Calculated properties

Zr$_{3}$PdNiCuAl$_{3}$ in P$\bar{6}$, No. 174
functional: DFT-r2SCAN
lattice constant a: 6.657 Å
lattice parameter c: 3.909 Å